HfIn7Bi8 (space group C2), two widely spaced dopants by PET-OMAD-S (machine-learned potential) => interaction energy of the pair (negative for attraction) -0.103 eV
InAl5As6 (space group C2), neutral point defect As_In, 48-atom supercell, referenced to the pure elements by PBEsol => defect formation energy 1.6 eV
CoNi, (001) film, about 8 Å thick ({10-11} on the underlying hexagonal axes), with Fe for the outermost Co by r2SCAN => work function 4.9 eV
ordered Ta0.75Nb0.25C (space group Pm-3m) by r2SCAN => density of states within about 0.4 eV of the Fermi level 0.319 states/eV per atom, energy of mixing from NbC and TaC in the Fm-3m structure 1.450 meV/atom
LaTi3O7 (space group P21/m), point defect S_O (site 5 of 7), substituted fraction x = 1/28 by mBEEF (remark: doubtful: it includes the strain energy of another functional's geometry) => substitution energy 4.1 eV
MgGa2SiN4(100) slab (space group I-42m), film thickness 9.1 Å by N12 (remark: doubtful: it includes the strain energy of another functional's geometry) => surface energy 3.3 J/m²
Ba2SiO2S2(010) slab (space group P21/m), film thickness 6.1 Å by PBEsol => electron affinity 1.9 eV
barium monoxide, (10-10) slab, approx. thickness 8 Å, Sr instead of the outermost Ba by PBEsol+SOC => calculated band gap 1.7 eV